According to DFT-r2SCAN, the (301) facet of cubic Bi12O20Sn [I23, #197] has a surface formation energy of 0.6 J m-2. According to DFT-PBEsol, tetragonal CCdSc2 [P4/nmm, #129] has a bulk modulus K of 96 GPa. At the DFT-r2SCAN level, hexagonal AuCaCu4 [P-6m2, #187] shows a resistivity ρ at 300 K of 7 μΩ cm. According to DD-RSH-CAM with spin-orbit coupling, rhombohedral NaO6PbVZr [R3m, #160] has a calculated smallest vertical gap relative to the band gap Eg, both from DD-RSH-CAM of 0.39 eV.